Simulation summary

Q: What does r2SCAN+SOC give for the orthorhombic NbWMo4 (100) surface in Cmm2 (slab thickness = 4.7 Å)?
A: The density of states within about 0.2 eV of the Fermi level is 0.997 states/eV per atom.

Task: estimate the r²SCAN result for Ni2HfGe2 in P4/nmm.
Answer: density of states within about 0.2 eV of the Fermi level 0.415 states/eV per atom